We ran r2SCAN on Ba₂SrPt₃Sb₃ (barium strontium platinum antimonide) (R32, No. 155) and found that its DOS within ~0.4 eV of E_F is 0.516 states/eV per atom.
When v(Ti)[0] (5-fold site) in BaCaTi₂O₆ (barium calcium titanium oxide) (P4mm, No. 99) (calculated in a cell of 30 atoms) is calculated with RPBE (remark: doubtful: the moment doesn't fit the electron count, so bands are partly filled on this k-mesh), the net μ_spin per cell is 3.838 μ_B and the largest atomic spin magnetic moment is 0.868 μ_B.
When a 2D sheet of Mo₂Se₂STe is calculated with LDA, the IP is 5.48 eV.
When BaCaPd₄As₄ (barium calcium palladium arsenide) (I4/mmm, No. 139) is calculated with r2SCAN, the ρ_calc is 7.250 g/cm3, the average nearest-neighbor distance is 2.719 Å, the a-axis length is 6.097 Å, the lattice parameter c is 11.12 Å, the average bond length from Ba to its 16 closest atoms is 3.436 Å and the average bond length from Ca to its 16 closest atoms is 3.436 Å.